Crystal	Symmetry	Case	Method	Theoretical direct band gap [eV]
LaVO4	I4_1/a	-	evGW@r2SCAN	6.320
Ge5Se3Te2	C2/m	pressurized to 1.5 GPa	DFT-HSE06	0.409